Computed values

[r2SCAN] 3C-SiC, W_C, charge +4, W relaxed off the site, like an interstitial beside a vacancy: distance of the tungsten atom from its nominal lattice position = 1.48 Å